| Crystal | Symmetry | Case | Method | Surface energy [J/m2] |
|---|---|---|---|---|
| cesium tetrabromozincate | Pnma | (010) slab, Br termination above Cs2ZnBr2 | r2SCAN+rVV10 | 0.20 |
| SrCuF6 | R-3m | (10-10) slab, F termination above 2 F and SrCu | r2SCAN | 0.29 |